First-principles data

| Formula | Space group | Method | Hole eff. mass (directional harmonic avg.) [m0] | G_H [GPa] | Young's modulus (Voigt–Reuss–Hill average) [GPa] | Elastic stiffness c11 [GPa] | Elastic stiffness c12 [GPa] |
|---|---|---|---|---|---|---|---|
| BeCdSi₂As₄ | I4̄, No. 82 | r2SCAN meta-GGA | 0.224 | 46.17 | 115.0 | 119.1 | 51.28 |